- La2Bi [I4/mmm]: HSE06 theoretical VBM–CBM gap 0.00 eV
- Al2GeVO6 [R-3, no. 148]: r2SCAN E_f -2.62 eV atom⁻¹
- pyrite-type PdAs2: r2SCAN crystal density 7.77 g/cm^3, signed distance to the hull of all other phases (positive above) -102 meV atom⁻¹, atomization energy per atom 3.63 eV atom⁻¹, N(E_F) 0.15 per eV per atom; vs observed: density 7.94 g/cm³ (pyrite, 298 K)
- BeOsV [Pnma, no. 62]: r2SCAN magnetization M 0.00 μB/atom
- witherite (BaCO3) [Pnma]: PBE E_f -2.27 eV atom⁻¹; vs observed: formation enthalpy -1216 kJ/mol (298 K)
- TaXeF7 [P1, no. 1]: r²SCAN+D4 crystal density 4.57 g/cm^3, signed distance to the hull of all other phases (positive above) 9 meV atom⁻¹
- SrEuC2O6 [Pmm2, no. 25]: r2SCAN mean atomic volume 11.6 Å3/atom
- ScVRu2 [Fm-3m]: r2SCAN bulk elastic modulus 210 GPa